Calculated properties

Q: What does r²SCAN+rVV10 give for CsY3Te4 in R-3m?
A: The volume per atom is 34 Å³ per atom.

Q: What does HSE06 give for ZnSi2N2 in Cmc21?
A: The computed bandgap is 0.7 eV.

Task: estimate the HSE06+D3 result for Hg2InGa2AlS8 in C2/m.
Answer: heat of formation -0.7 eV atom⁻¹

Task: estimate the r²SCAN+U+rVV10 result for the (100) surface of Cu7O8 in C2/m.
Answer: workfunction 6.5 eV

Q: What does r2SCAN give for Na2Li2ZnTeO6(0 0 1) surface in Fddd?
A: The surface formation energy is 0.4 J/m2.

Q: What does r²SCAN+rVV10 give for Hg2In8SnSe3S13 in Cm?
A: The heat of formation is -0.7 eV atom⁻¹.

Q: What does r²SCAN+rVV10 give for Cd2SiTe4 in I-4?
A: The magnetic moment per atom is 0.0 μB/atom.

Q: What does HSE06+D3 give for InGaSeS2 in R-3m?
A: The magnetic moment per atom is 0.0 μB/atom.